We ran vdW-DF-cx on trigonal Cd2ZnS3 (P3m1, #156) and found that its mean electron mass is 0.13 m_e. We ran PBE+rVV10L on Na2AuScF6 (Fm-3m) and found that its mean electron mass is 0.60 m_e. We ran GGA-PBE on orthorhombic ordered SrHf0.5Ti0.5O3 (Pmm2, #25) (ε_biax = +3% in the (001) plane, all other strains zero) and found that its mean electron mass is 1.59 m_e. When rhombohedral ordered Ge1.5Si1.5N4 (R3, #146) is calculated with DFT-LDA, the mean electron mass is 0.41 m_e. We ran GGA-PBEsol on orthorhombic Si2GeO6 (C222, #21) (ε_biax = +3% in the (001) plane, all other strains zero) and found that its mean electron mass is 0.51 m_e. When orthorhombic CaZnO2 (Cmmm, #65) is calculated with GGA-PBEsol, the mean electron mass is 0.34 m_e. When monoclinic Al2TaSbO8 (Cm, #8) is calculated with r2SCAN+rVV10, the mean electron mass is 0.57 m_e. When Li2SrMgP2O8 (P-3) is calculated with r2SCAN meta-GGA, the mean electron mass is 0.47 m_e. We ran LAK on tetragonal LaTaO4 (P-4m2, #115) and found that its mean electron mass is 0.91 m_e. We ran GGA-PBE on monoclinic K3TaNb2O9 (Cm, #8) and found that its mean electron mass is 0.50 m_e. We ran GGA-PBEsol on rhombohedral InAlS3 (R-3, #148) and found that its mean electron mass is 0.14 m_e. When tetragonal La2YAlO6 (P4/mmm, #123) is calculated with GGA-PBEsol, the mean electron mass is 0.63 m_e. We ran r2SCAN meta-GGA on tetragonal SrAl2ZrO6 (P4/mmm, #123) and found that its mean electron mass is 0.65 m_e. When rhombohedral La2PbSnO6 (R-3, #148) is calculated with GGA-PBE, the mean electron mass is 0.98 m_e. When TiP2S6 (Fdd2) is calculated with r2SCAN meta-GGA (remark: doubtful), the mean electron mass is 2.30 m_e. When HgSbNI2 (Amm2) is calculated with r2SCAN meta-GGA, the mean electron mass is 1.01 m_e. We ran GGA-PBEsol on tetragonal YNbO4 (P-4m2, #115) (remark: doubtful) and found that its mean electron mass is 0.60 m_e. We ran GGA-PBE on rhombohedral ordered PbS0.5Se0.5 (R3m, #160) and found that its mean electron mass is 0.50 m_e. We ran PBEsol+SOC on InAl2Sb3 (P3m1) (at 3 GPa) (remark: doubtful) and found that its mean electron mass is 0.33 m_e. We ran GGA-PBEsol on monoclinic ordered Sc0.125Ga0.5Al0.375N (Pm, #6) (uniaxially strained by -2% along [100]) and found that its mean electron mass is 0.25 m_e. When wurtzite AlSb (under biaxial strain of -3% in the (0001) plane) is calculated with GGA-PBE, the mean electron mass is 0.28 m_e. As measured, unstrained AlSb (F-43m) has an electron mass of 0.3 m_e (approximate). We ran GGA-PBEsol on rhombohedral BaPbS2 (R-3m, #166) (uniaxially strained by -3% along [11-20]) and found that its mean electron mass is 0.26 m_e. We ran GGA-PBE on cubic Li3Sb (under biaxial strain of -1.2% in the (111) plane) and found that its mean electron mass is 0.37 m_e. When triclinic Ge2SiCN4O2 (P1, #1) is calculated with DFT-LDA, the mean electron mass is 0.60 m_e. We ran GGA-PBE on orthorhombic ordered Hf0.25Zr0.75O2 (C222, #21) (ε_biax = +3% in the (100) plane, all other strains zero) and found that its mean electron mass is 0.70 m_e. We ran GGA-PBEsol on monoclinic CuGaW2O8 (P2, #3) (ε_biax = +1.5% in the (100) plane, all other strains zero) and found that its mean electron mass is 1.48 m_e. We ran r2SCAN meta-GGA on α-MgSO4 (ε_biax = -1.5% in the (001) plane, all other strains zero) and found that its mean electron mass is 0.49 m_e. When monoclinic MgZn5O6 (Cm, #8) (ε_biax = +1.6% in the (001) plane, all other strains zero) is calculated with GGA-PBE, the mean electron mass is 0.17 m_e. We ran r2SCAN meta-GGA on Cd3ZnSeTe3 (R3m) (at 1 GPa) and found that its mean electron mass is 0.10 m_e. We ran DFT-LDA on rhombohedral ScLaLuAlO6 (R3, #146) (constrained to the ScLaBiAlO6 lattice) (remark: doubtful) and found that its mean electron mass is 1.38 m_e. When ilmenite-type MgGeO3 (R-3) (at 2.5 GPa) is calculated with TASK, the mean electron mass is 0.44 m_e. When orthorhombic ordered PbS0.25Se0.25Te0.5 (Fmmm, #69) is calculated with GGA-PBE (remark: doubtful), the mean electron mass is 0.16 m_e.